| Crystal | Space group | Method | Theoretical band gap Eg [eV] |
|---|---|---|---|
| TaSe2Br2 | P-1 | DFT-HSE06 | 1.71 |
| thortveitite-type Cd2As2O7 | C2/m | DFT-HSE06 | 3.70 |
| BeTiN2 | P-3m1 | DFT-HSE06 | 3.52 |
| NaLaVO4 | P4/nmm | DFT-HSE06 | 2.92 |
| Tl2MgF4 | I4/mmm | r2SCAN+rVV10 | 3.92 |
| LiAl3B2O8 | P2_1/c | DD-r2SCANH | 10.69 |
| SrSnS2 | P21/c | DFT-HSE06 | 1.98 |
| ZnCl2 | P-3m1 | DFT-HSE06 | 5.85 |